Computed values

HSE06 on r2SCAN geometries run on amorphous InGaZnO4 of low density (4.75 g/cm³), O atom (bonded to 2 In, 1 Ga and 1 Zn; 2.93 Å from the defect) at an O vacancy holding one H (charge -1; as H on metal; the missing O was bonded to 2 In and 1 Zn; nearest metals In at 1.4 Å, In at 2.4 Å, Zn at 2.6 Å, Ga at 3.1 Å and In at 3.7 Å) (remark: such values missed their lab check; a learned potential made the glass; metals trap two of the electrons, and in HSE06 such forms are almost never as stable as charge +1) finished: ¹⁷O quadrupolar coupling constant C_Q = 3.44 MHz